formula, space group, case, method, remark, result
NaCdAs (sodium cadmium arsenide), No. 62, "(001) slab, film 12.0 angstroms in thickness", DFT-LDA, doubtful: it includes the strain energy of another functional's geometry, surface energy σ 0.64 J/m2
BaCaCuAl intermetallic, No. 160, "neutral vacancy on the aluminum sublattice, supercell size: 28 atoms", r²SCAN, -, mean outward displacement of first-shell atoms from the defect site 0.200 Å; max. displacement of host atoms 0.206 Å
Pd3SbO8, R-3m, "neutral H interstitial, 24-atom cell", HISS, -, density of states N(E) averaged over approximately EF ± 0.4 eV 0.108 states/eV per atom
Ta₃NbSn₂O₁₂ (tantalum niobium tin oxide), No. 1, -, r2SCAN+D3(BJ), -, cell volume per atom 12.8 Å³/atom